{"compound": "TiSi2", "space_group": "Cmcm", "system": "Ir migration by the vacancy mechanism, on Ti's site, paired with a vacancy of Ti, axes a < c < b", "method": "PBEsol on r2SCAN geometries", "remark": "the same calculation in r2SCAN missed its lab check", "activation energy of diffusion at a fixed vacancy concentration [eV]": 4.00}
{"compound": "amorphous oxide of Ga and Zn in the atomic ratio 2:1", "system": "Ga atom (bonded to 4 O; 3.81 Å from the defect) at interstitial H (charge +1; as a hydroxyl; nearest metals Ga at 2.3 Å, Ga at 2.4 Å, Ga at 2.6 Å, Zn at 2.6 Å and Zn at 3.0 Å)", "method": "r²SCAN", "remark": "not checked against measurements; a learned potential made the glass; without the cell's charged background, about 0.2 eV higher per unit of positive charge; with the core hole its sign may differ", "initial-state Ga 1s binding-energy shift (relative to its element's mean in the defect-free film) [eV]": 0.29, "initial-state Ga 1s binding-energy shift (relative to the same atom without the defect) [eV]": 0.15}
{"compound": "amorphous mixed oxide of indium, gallium and zinc in the atomic proportions 2:1:3", "system": "nearest metal to an H on metal at interstitial H (charge -1)", "method": "HSE06 ΔSCF on r2SCAN geometries", "remark": "not checked against measurements; a learned potential made the glass; some sites aren't minima in HSE06; some sites include a lasting rearrangement of the glass; most sites probably have a lower form", "scatter (1σ) of the core-level Zn 2p binding-energy shift (over 17 sites where that is Zn) [eV]": 0.34}
{"compound": "aqueous HF/HCl etching of the Si–O bond of Si(OH)3-OB(OH)2 (borosilicate glass cluster model)", "system": "with 3 extra water molecules treated explicitly, 1 mol L⁻¹ preassembled etchant, via an associative pathway", "method": "ωB97M-V/C-PCM//B3LYP-D4", "remark": "this method missed its lab check", "Gibbs energy barrier at 25 °C (largest rise from the reactants or any minimum reached first) [kJ/mol]": 58.3, "log10 of the Eyring rate per bond in s⁻¹ (25 °C, 1 mol/L of preassociated etchant)": 2.6}
{"compound": "Si(001) with an overlayer of Si3N4", "system": "N vacancy (charge 0; spin moment 1 μB; 4.3 Å into the amorphous Si3N4 from the interface; nearest its centre are Si at 1.6 Å, Si at 1.7 Å and Si at 2.0 Å) in a stack", "method": "PBEsol on HSE06 geometries", "remark": "atoms' shifts narrowly missed their lab check; one small model of the interface", "initial-state N 1s binding-energy shift caused by the defect (one atom 3.6 Å from the defect's centre) [eV]": 0.07, "initial-state Si 2p binding-energy shift caused by the defect (one atom 3.6 Å from the defect's centre) [eV]": -0.08, "initial-state Si 2p binding-energy shift caused by the defect (one atom 3.7 Å from the defect's centre) [eV]": 0.03}
{"compound": "grain-boundary Cu in bcc Mo (Σ5 (001) twist)", "system": "occupying Mo lattice sites, 2.01 solutes per nm²", "method": "r2SCAN + Landauer transport", "remark": "this method missed its lab check on pure metals' clean boundaries; may not be converged", "specific resistance added to the clean boundary's [fΩ m²]": -0.030, "specific resistance [fΩ m²]": 1.08, "mean electron reflection probability [%]": 57.2, "Landauer conductance per area [×10¹⁵ S/m²]": 0.5279}
{"compound": "amorphous oxide of In and Zn in the atomic ratio 5:1", "system": "O atom (bonded to 3 In; 3.00 Å from the defect) at an O vacancy (charge +2; the missing O was bonded to 4 In; nearest metals In at 2.4 Å, In at 2.4 Å, In at 2.5 Å, In at 2.6 Å and Zn at 3.7 Å)", "method": "r²SCAN", "remark": "such values missed their lab check; a learned potential made the glass", "quadrupole coupling C_Q of ¹⁷O [MHz]": 5.19, "field-gradient asymmetry η": 0.40}
{"compound": "trigonal Te", "space_group": "P3121", "system": "interstitial H", "method": "DD-RSH-CAM", "remark": "this method missed its lab check", "lowest stable charge [e]": 0.00}